First-principles data

AM05 predicts that cubic BeO2 (space group #205) (remark: without LO-TO splitting) has a highest Γ-point phonon frequency of 948 cm^-1.
DFT-PBEsol gives orthorhombic Cs2Li4PSb (space group #25) (remark: without LO-TO splitting) a highest Γ-point phonon frequency of 452 cm^-1.